Crystal; Functional; Remark; Result
non-crystalline (HfO₂)₀.₄₄₄(SiO₂)₀.₂₅₄(ZrO₂)₀.₂₄₃(Al₂O₃)₀.₀₅₈; r²SCAN+rVV10; a learned potential made the glass; "harmonic phonon specific heat at 100 K 0.148 J/(g K); harmonic phonon specific heat at 150 K 0.228 J/(g K); harmonic phonon specific heat at 200 K 0.292 J/(g K); harmonic phonon specific heat at 250 K 0.341 J/(g K); harmonic phonon specific heat at room temperature 0.380 J/(g K); harmonic phonon specific heat at 400 K 0.432 J/(g K)"
non-crystalline B₁₁C₅₆H₃₃ (at.%, mass density 2.242 g cm⁻³); r²SCAN+rVV10; "a learned potential made the glass; the glass is under strong stress"; "harmonic phonon specific heat at 500 K 1.60 J/(g K); harmonic phonon specific heat at 600 K 1.84 J/(g K)"
non-crystalline Y₀.₃₇Si₀.₃₃Al₀.₃O₁.₃₁₇N₀.₂₃₂; r²SCAN+rVV10; a learned potential made the glass; "harmonic phonon specific heat at 500 K 0.716 J/(g K); harmonic phonon specific heat at 600 K 0.751 J/(g K)"
amorphous Sr37Al33Si30 oxide; r²SCAN+rVV10; a learned potential made the glass; "harmonic phonon specific heat at 100 K 0.248 J/(g K); harmonic phonon specific heat at 150 K 0.361 J/(g K); harmonic phonon specific heat at 200 K 0.449 J/(g K); harmonic phonon specific heat at 250 K 0.520 J/(g K); harmonic phonon specific heat at room temperature 0.577 J/(g K); harmonic phonon specific heat at 400 K 0.658 J/(g K)"
non-crystalline (HfO₂)₀.₆₉₃(Al₂O₃)₀.₃₀₇; r²SCAN+rVV10; a learned potential made the glass; "harmonic phonon specific heat at 100 K 0.132 J/(g K); harmonic phonon specific heat at 150 K 0.208 J/(g K); harmonic phonon specific heat at 200 K 0.272 J/(g K); harmonic phonon specific heat at 250 K 0.323 J/(g K); harmonic phonon specific heat at room temperature 0.361 J/(g K); harmonic phonon specific heat at 400 K 0.412 J/(g K)"
non-crystalline Hf₀.₅₈Al₀.₄₂O₁.₆₀₈N₀.₁₂₁; r²SCAN+rVV10; a learned potential made the glass; "harmonic phonon specific heat at 100 K 0.127 J/(g K); harmonic phonon specific heat at 150 K 0.198 J/(g K); harmonic phonon specific heat at 200 K 0.258 J/(g K); harmonic phonon specific heat at 250 K 0.305 J/(g K); harmonic phonon specific heat at room temperature 0.341 J/(g K); harmonic phonon specific heat at 400 K 0.388 J/(g K)"
non-crystalline (Al₂O₃)₀.₆₈₁(SiO₂)₀.₃₁₉; r²SCAN+rVV10; a learned potential made the glass; "harmonic phonon specific heat at 500 K 1.01 J/(g K); harmonic phonon specific heat at 600 K 1.06 J/(g K)"
non-crystalline Y₀.₇₉Al₀.₂₁O₁.₃₄₈N₀.₁₀₁; r²SCAN+rVV10; a learned potential made the glass; "harmonic phonon specific heat at 100 K 0.197 J/(g K); harmonic phonon specific heat at 150 K 0.302 J/(g K); harmonic phonon specific heat at 200 K 0.381 J/(g K); harmonic phonon specific heat at 250 K 0.437 J/(g K); harmonic phonon specific heat at room temperature 0.478 J/(g K); harmonic phonon specific heat at 400 K 0.528 J/(g K)"
amorphous C56B35H9 at 2.450 g/cm³; r²SCAN+rVV10; a learned potential made the glass; "harmonic phonon specific heat at 500 K 1.50 J/(g K); harmonic phonon specific heat at 600 K 1.68 J/(g K)"
non-crystalline (SiO₂)₀.₇₁₁(Al₂O₃)₀.₁₁₁(TiO₂)₀.₁₇₈; r²SCAN+rVV10; a learned potential made the glass; "harmonic phonon specific heat at 100 K 0.263 J/(g K); harmonic phonon specific heat at 150 K 0.414 J/(g K); harmonic phonon specific heat at 200 K 0.540 J/(g K); harmonic phonon specific heat at 250 K 0.645 J/(g K); harmonic phonon specific heat at room temperature 0.731 J/(g K); harmonic phonon specific heat at 400 K 0.859 J/(g K)"
non-crystalline (TiO₂)₀.₈₃(PbO)₀.₁₇; r²SCAN+rVV10; a learned potential made the glass; "harmonic phonon specific heat at 100 K 0.203 J/(g K); harmonic phonon specific heat at 150 K 0.311 J/(g K); harmonic phonon specific heat at 200 K 0.395 J/(g K); harmonic phonon specific heat at 250 K 0.458 J/(g K); harmonic phonon specific heat at room temperature 0.505 J/(g K); harmonic phonon specific heat at 400 K 0.565 J/(g K)"
non-crystalline (SiO₂)₀.₆₉₃(Al₂O₃)₀.₃₀₇; r²SCAN+rVV10; a learned potential made the glass; "harmonic phonon specific heat at 100 K 0.255 J/(g K); harmonic phonon specific heat at 150 K 0.414 J/(g K); harmonic phonon specific heat at 200 K 0.551 J/(g K); harmonic phonon specific heat at 250 K 0.665 J/(g K); harmonic phonon specific heat at room temperature 0.759 J/(g K); harmonic phonon specific heat at 400 K 0.899 J/(g K)"
amorphous Si59N36B5 at 2.596 g/cm³; r²SCAN+rVV10; a learned potential made the glass; "harmonic phonon specific heat at 100 K 0.223 J/(g K); harmonic phonon specific heat at 150 K 0.386 J/(g K); harmonic phonon specific heat at 200 K 0.523 J/(g K); harmonic phonon specific heat at 250 K 0.633 J/(g K); harmonic phonon specific heat at room temperature 0.721 J/(g K); harmonic phonon specific heat at 400 K 0.846 J/(g K)"
amorphous Hf82Lu18 oxynitride with 50% N; r²SCAN+rVV10; a learned potential made the glass; "harmonic phonon specific heat at 500 K 0.281 J/(g K); harmonic phonon specific heat at 600 K 0.290 J/(g K)"
non-crystalline (HfO₂)₀.₅₄₃(ZrO₂)₀.₃₀₉(Y₂O₃)₀.₀₆₄(TiO₂)₀.₀₈₅; r²SCAN+rVV10; a learned potential made the glass; "harmonic phonon specific heat at 500 K 0.403 J/(g K); harmonic phonon specific heat at 600 K 0.416 J/(g K)"
a-Fe₆₀Co₂₇Ta₇B₆; r²SCAN; a learned potential made the glass; "harmonic phonon specific heat at 100 K 0.209 J/(g K); harmonic phonon specific heat at 150 K 0.284 J/(g K); harmonic phonon specific heat at 200 K 0.324 J/(g K); harmonic phonon specific heat at 250 K 0.346 J/(g K); harmonic phonon specific heat at room temperature 0.360 J/(g K); harmonic phonon specific heat at 400 K 0.375 J/(g K)"
amorphous Si74B14Al12 oxide; r²SCAN+rVV10; a learned potential made the glass; "harmonic phonon specific heat at 500 K 0.999 J/(g K); harmonic phonon specific heat at 600 K 1.07 J/(g K)"
non-crystalline (HfO₂)₀.₄₉₂(SiO₂)₀.₃₉₁(Al₂O₃)₀.₁₁₇; r²SCAN+rVV10; a learned potential made the glass; "harmonic phonon specific heat at 100 K 0.149 J/(g K); harmonic phonon specific heat at 150 K 0.230 J/(g K); harmonic phonon specific heat at 200 K 0.297 J/(g K); harmonic phonon specific heat at 250 K 0.351 J/(g K); harmonic phonon specific heat at room temperature 0.393 J/(g K); harmonic phonon specific heat at 400 K 0.453 J/(g K)"
amorphous B40Mo31W19Si10; r²SCAN; a learned potential made the glass; "harmonic phonon specific heat at 100 K 0.128 J/(g K); harmonic phonon specific heat at 150 K 0.182 J/(g K); harmonic phonon specific heat at 200 K 0.222 J/(g K); harmonic phonon specific heat at 250 K 0.251 J/(g K); harmonic phonon specific heat at room temperature 0.272 J/(g K); harmonic phonon specific heat at 400 K 0.298 J/(g K)"
amorphous Cu43B30Ni16Zr11; r²SCAN; a learned potential made the glass; "harmonic phonon specific heat at 100 K 0.228 J/(g K); harmonic phonon specific heat at 150 K 0.310 J/(g K); harmonic phonon specific heat at 200 K 0.361 J/(g K); harmonic phonon specific heat at 250 K 0.396 J/(g K); harmonic phonon specific heat at room temperature 0.419 J/(g K); harmonic phonon specific heat at 400 K 0.448 J/(g K)"
amorphous Ge23Sb23Se54; r²SCAN+rVV10; a learned potential made the glass; "harmonic phonon specific heat at 100 K 0.208 J/(g K); harmonic phonon specific heat at 150 K 0.243 J/(g K); harmonic phonon specific heat at 200 K 0.260 J/(g K); harmonic phonon specific heat at 250 K 0.268 J/(g K); harmonic phonon specific heat at room temperature 0.273 J/(g K); harmonic phonon specific heat at 400 K 0.279 J/(g K)"
non-crystalline Ge₄₂Si₂₂Te₃₆; r²SCAN+rVV10; a learned potential made the glass; "harmonic phonon specific heat at 100 K 0.194 J/(g K); harmonic phonon specific heat at 150 K 0.236 J/(g K); harmonic phonon specific heat at 200 K 0.259 J/(g K); harmonic phonon specific heat at 250 K 0.272 J/(g K); harmonic phonon specific heat at room temperature 0.280 J/(g K); harmonic phonon specific heat at 400 K 0.289 J/(g K)"
a-Fe₄₆Co₁₃Hf₁₀B₃₁; r²SCAN; a learned potential made the glass; "harmonic phonon specific heat at 100 K 0.187 J/(g K); harmonic phonon specific heat at 150 K 0.266 J/(g K); harmonic phonon specific heat at 200 K 0.318 J/(g K); harmonic phonon specific heat at 250 K 0.354 J/(g K); harmonic phonon specific heat at room temperature 0.378 J/(g K); harmonic phonon specific heat at 400 K 0.407 J/(g K)"
non-crystalline (Al₂O₃)₀.₆₆₇(SiO₂)₀.₃₃₃; r²SCAN+rVV10; a learned potential made the glass; "harmonic phonon specific heat at 100 K 0.226 J/(g K); harmonic phonon specific heat at 150 K 0.396 J/(g K); harmonic phonon specific heat at 200 K 0.546 J/(g K); harmonic phonon specific heat at 250 K 0.672 J/(g K); harmonic phonon specific heat at room temperature 0.773 J/(g K); harmonic phonon specific heat at 400 K 0.916 J/(g K)"
amorphous Si78N17O5 at 2.291 g/cm³; r²SCAN+rVV10; a learned potential made the glass; "harmonic phonon specific heat at 100 K 0.273 J/(g K); harmonic phonon specific heat at 150 K 0.442 J/(g K); harmonic phonon specific heat at 200 K 0.571 J/(g K); harmonic phonon specific heat at 250 K 0.665 J/(g K); harmonic phonon specific heat at room temperature 0.734 J/(g K); harmonic phonon specific heat at 400 K 0.823 J/(g K)"
amorphous Nb70Ge30; r²SCAN; a learned potential made the glass; "harmonic phonon specific heat at 100 K 0.176 J/(g K); harmonic phonon specific heat at 150 K 0.226 J/(g K); harmonic phonon specific heat at 200 K 0.250 J/(g K); harmonic phonon specific heat at 250 K 0.262 J/(g K); harmonic phonon specific heat at room temperature 0.269 J/(g K); harmonic phonon specific heat at 400 K 0.277 J/(g K)"
non-crystalline Si₀.₈₇B₀.₁₃O₀.₆₄₈N₀.₈₅₈; r²SCAN+rVV10; a learned potential made the glass; "harmonic phonon specific heat at 100 K 0.193 J/(g K); harmonic phonon specific heat at 150 K 0.346 J/(g K); harmonic phonon specific heat at 200 K 0.486 J/(g K); harmonic phonon specific heat at 250 K 0.609 J/(g K); harmonic phonon specific heat at room temperature 0.715 J/(g K); harmonic phonon specific heat at 400 K 0.877 J/(g K)"
non-crystalline (HfO₂)₀.₆₄₁(ZrO₂)₀.₂₅₄(La₂O₃)₀.₁₀₅; r²SCAN+rVV10; a learned potential made the glass; "harmonic phonon specific heat at 500 K 0.361 J/(g K); harmonic phonon specific heat at 600 K 0.372 J/(g K)"
amorphous Hf65Ti35 oxide; r²SCAN+rVV10; a learned potential made the glass; "harmonic phonon specific heat at 500 K 0.402 J/(g K); harmonic phonon specific heat at 600 K 0.417 J/(g K)"
amorphous Sb26Ge18Se56; r²SCAN+rVV10; a learned potential made the glass; "harmonic phonon specific heat at 500 K 0.276 J/(g K); harmonic phonon specific heat at 600 K 0.277 J/(g K)"
a-Ni₅₂Nb₁₉Si₂₉; r²SCAN; a learned potential made the glass; "harmonic phonon specific heat at 500 K 0.425 J/(g K); harmonic phonon specific heat at 600 K 0.430 J/(g K)"
amorphous Al38Hf36La26 oxide; r²SCAN+rVV10; a learned potential made the glass; "harmonic phonon specific heat at 100 K 0.148 J/(g K); harmonic phonon specific heat at 150 K 0.222 J/(g K); harmonic phonon specific heat at 200 K 0.281 J/(g K); harmonic phonon specific heat at 250 K 0.326 J/(g K); harmonic phonon specific heat at room temperature 0.359 J/(g K); harmonic phonon specific heat at 400 K 0.403 J/(g K)"